Task: estimate the HSE06 hybrid DFT result for HfSiO4 (space group P-421m).
Answer: calculated minimum direct band gap 4.823 eV

Task: estimate the r²SCAN+SOC result for AgScSiSe4 (space group I-4, #82).
Answer: calculated minimum direct band gap 1.969 eV